An ordered monolayer of the carboxylic acid C5H10O2 (R-COOH → RCOO* + H*, R = butyl, H* on a surface anion) on bare GaN(10-10) surface was studied in rev-vdW-DF2 (remark: this kind of calculation missed its lab check), where its grafting density giving the lowest per-molecule energy (of 2.43, 3.04 and 4.06) equals 2.43 molecules/nm².

Within rev-vdW-DF2, an ordered monolayer of the carboxylic acid C7H5F9O2 (R-COOH → RCOO* + ½ H2, R = 1H,1H,2H,2H-perfluorohexyl) on unmodified cobalt (0001) (remark: this kind of calculation missed its lab check) is found to have a grafting density giving the lowest per-molecule energy (of 2.72, 3.17 and 3.81) of 3.17 molecules/nm².

Within rev-vdW-DF2, an ordered monolayer of the carboxylic acid C8H8O2 (R-COOH → RCOO* + ½ H2, R = benzyl) on unmodified gold (111) (remark: this kind of calculation missed its lab check; without the herringbone reconstruction) is found to have a grafting density giving the lowest per-molecule energy (of 3.43, 3.92 and 4.58) of 3.43 molecules/nm².

Within BEEF-vdW on rev-vdW-DF2 geometries, an ordered monolayer of the thiol C10H5F17S (R-SH → RS* + ½ H2, R = 1H,1H,2H,2H-perfluorodecyl) on unmodified platinum (111) (remark: this kind of calculation missed its lab check) is found to have a grafting density giving the lowest per-molecule energy (of 2.5, 3 and 3.75) of 2.50 molecules/nm².

An ordered monolayer of the alcohol C4H10O (R-OH → RO* + H*, R = butyl, H* on a surface anion) on adsorbate-free wurtzite-structure ZnO(10-10) was studied in rev-vdW-DF2 (remark: this kind of calculation missed its lab check; at one density or more, protons moved, so the layer isn't quite the equation's product), where its grafting density giving the lowest per-molecule energy (of 2.98, 3.98 and 4.47) equals 3.98 molecules/nm².

An ordered monolayer of the carboxylic acid C12H22O2 (R-COOH → RCOO* + H*, R = undec-10-enyl, H* on a surface anion) on bare AlN(10-10) surface was studied in BEEF-vdW on rev-vdW-DF2 geometries (remark: this kind of calculation missed its lab check), where its grafting density giving the lowest per-molecule energy (of 2.59, 3.24 and 4.32) equals 3.24 molecules/nm².

Within optB88-vdW on rev-vdW-DF2 geometries, an ordered monolayer of the thiol C12H26S (R-SH → RS* + H*, R = dodecyl, H* on a surface anion) on bare tetragonal SrTiO3(001), SrO-ended (remark: this kind of calculation missed its lab check; at one density or more, protons moved, so the layer isn't quite the equation's product) is found to have a preferred areal density based on per-molecule energy (3.3 versus 4.95) of 3.30 molecules/nm².

An ordered monolayer of the alkyne C8H6 (R-C≡CH → RCC* + ½ H2, R = phenyl) on bare RuAl(110) was studied in rev-vdW-DF2 (remark: this kind of calculation missed its lab check; r2SCAN+rVV10's magnetism here may be an artefact), where its preferred areal density based on per-molecule energy (3.19 versus 3.99) equals 3.99 molecules/nm².

An ordered monolayer of the sulfonic acid C12H26O3S (R-SO3H → RSO3* + H*, R = dodecyl, H* on a surface anion) on bare (1-102) surface of α-Al2O3 was studied in BEEF-vdW on rev-vdW-DF2 geometries (remark: this kind of calculation missed its lab check), where its preferred areal density based on per-molecule energy (2.74 versus 4.11) equals 4.11 molecules/nm².

An ordered monolayer of the phosphonic acid C18H39O3P (R-PO(OH)2 → RPO3H* + ½ H2, R = octadecyl) on bare NiAl(110) surface was studied in BEEF-vdW on rev-vdW-DF2 geometries (remark: this kind of calculation missed its lab check), where its preferred areal density based on per-molecule energy (3.46 versus 4.33) equals 4.33 molecules/nm².

Within optB88-vdW on rev-vdW-DF2 geometries, an ordered monolayer of the amine C18H39N (R-NH2 → RNH2*, R = octadecyl) on bare ZrN(100) surface (remark: this kind of calculation missed its lab check) is found to have a grafting density giving the lowest per-molecule energy (of 3.18, 3.82 and 4.77) of 3.82 molecules/nm².

An ordered monolayer of the carboxylic acid C13H23F3O2 (R-COOH → RCOO* + ½ H2, R = 12,12,12-trifluorododecyl) on unmodified copper (100) was studied in r2SCAN+rVV10 on rev-vdW-DF2 geometries (remark: this kind of calculation missed its lab check), where its grafting density giving the lowest per-molecule energy (of 3.16, 3.94 and 4.51) equals 3.94 molecules/nm².

An ordered monolayer of C6H6O (R-OH → RO* + H*, R = phenyl, H* on a surface anion) on adsorbate-free anatase TiO2(101) was studied in optB88-vdW on rev-vdW-DF2 geometries (remark: this kind of calculation missed its lab check), where its grafting density giving the lowest per-molecule energy (of 2.58, 3.45 and 5.17) equals 3.45 molecules/nm².

An ordered monolayer of the phosphonic acid C8H19O3P (R-PO(OH)2 → RPO3H* + ½ H2, R = octyl) on bare CoSi2(111), ending in a Si-Co-Si trilayer was studied in BEEF-vdW on rev-vdW-DF2 geometries (remark: this kind of calculation missed its lab check; at one density or more, a packing that reacted further is lower, so the layer may not last; at one density or more, a proton has passed between the heads, so the equation gives their average form; at one density or more, includes a rearrangement of the surface), where its preferred areal density based on per-molecule energy (3.28 versus 4.1) equals 3.28 molecules/nm².

Within rev-vdW-DF2, an ordered monolayer of the phosphonic acid C6H6F9O3P (R-PO(OH)2 → RPO3H* + ½ H2, R = 1H,1H,2H,2H-perfluorohexyl) on unmodified silver (111) (remark: this kind of calculation missed its lab check) is found to have a grafting density giving the lowest per-molecule energy (of 2.32, 2.78 and 3.47) of 3.47 molecules/nm².

Within optB88-vdW on rev-vdW-DF2 geometries, an ordered monolayer of the amine C18H39N (R-NH2 → RNH2*, R = octadecyl) on bare RuO2(110) surface (remark: this kind of calculation missed its lab check; r2SCAN+rVV10's magnetism here may be an artefact; at one density or more, without spin, though the layer may be magnetic) is found to have a grafting density giving the lowest per-molecule energy (of 2.55, 3.4 and 5.1) of 2.55 molecules/nm².